DFT results

formula & symmetry & system & method & remark & result \\
\hline
cristobalite-like GeSe2 & I-42d & interstitial tantalum & r2SCAN+rVV10 & this charge state isn't settled & dNN(Ta–Se) at q = +1 2.45 Å \\
orthorhombic Sb2Se3 & Pnma & interstitial Ta & DD-RSH-CAM & the guest may have taken a host atom's site; this charge state isn't settled & dNN(Ta–Se) at q = +2 2.42 Å \\